DFT results

| Formula | Case | Theory | Remark | Result |
|---|---|---|---|---|
| gaseous CF3Br | name: bromotrifluoromethane | CCSD(T)//ωB97X-D3(BJ) | not checked against measurements | EA_adiab 0.77 eV; negative-ion vertical detachment energy 2.96 eV |
| gaseous TaBr | name: tantalum monobromide | CCSD(T)//ωB97X-D3(BJ) | not checked against measurements; a ground state's spin is unsure | EA_adiab 1.31 eV |
| gaseous AlF3(PMe3) | name: trifluoro(trimethylphosphine)aluminium | PBE0-D3(BJ)//ωB97X-D3(BJ) | not checked against measurements; the ion is at best metastable; a dipole-bound anion wouldn't show in this basis | adiabatic electron affinity EA_ad (anion fragments into a weakly bound complex) -0.28 eV |
| gaseous SiEtCl3 | name: trichloro(ethyl)silane | ωB97M-V//ωB97X-D3(BJ) | - | EA_adiab 0.24 eV |
| gaseous CF3OCF3 | name: bis(trifluoromethyl) ether | B2GP-PLYP-D3(BJ)//ωB97X-D3(BJ) | not checked against measurements | adiabatic electron affinity EA_ad (anion fragments into a weakly bound complex) 0.34 eV; anion VDE (anion is a weakly bound complex of fragments) 5.38 eV |
| gaseous Nb(SH) | name: (sulfanyl)niobium | r2SCAN-D4//ωB97X-D3(BJ) | not checked against measurements; a ground state's spin is unsure | EA_adiab 0.69 eV; negative-ion vertical detachment energy 0.71 eV |
| gaseous IrCp(py) | name: (cyclopentadienyl)(pyridine)iridium | B2GP-PLYP-D3(BJ)//ωB97X-D3(BJ) | not checked against measurements; the ion is at best metastable; a dipole-bound anion wouldn't show in this basis | adiabatic electron affinity EA_ad (anion undergoes rearrangement) -0.01 eV |
| gaseous Co(NO)(CNMe) | name: (methyl isocyanide)(nitrosyl)cobalt | ωB97M-V//ωB97X-D3(BJ) | not checked against measurements; spin-contaminated | EA_adiab 1.00 eV |
| gaseous Si2Cl6 | name: hexachlorodisilane (HCDS) | CCSD(T)//ωB97X-D3(BJ) | not checked against measurements | EA_adiab 1.13 eV; negative-ion vertical detachment energy 2.63 eV |
| gaseous Sn(acac) | name: (acetylacetonato)tin | CCSD(T)//ωB97X-D3(BJ) | not checked against measurements; a ground state's spin is unsure | EA_adiab 0.53 eV; negative-ion vertical detachment energy 0.84 eV |
| gaseous S(OMe) | name: methoxosulfur | ωB97M-V//ωB97X-D3(BJ) | not checked against measurements | EA_adiab 1.66 eV |
| gaseous SbI2 | name: antimony diiodide | r2SCAN-D4//ωB97X-D3(BJ) | not checked against measurements; a ground state's spin is unsure | EA_adiab 2.18 eV |